Simulation summary

formula; theory; remark; energy of adsorption from the free atom (negative for stable adsorption) [eV]
single Ir adatom on Ir(111) under 1.5% biaxial tensile strain; GGA-PBEsol; the same calculation in r2SCAN+rVV10 missed its lab check on metal adatoms; -6.399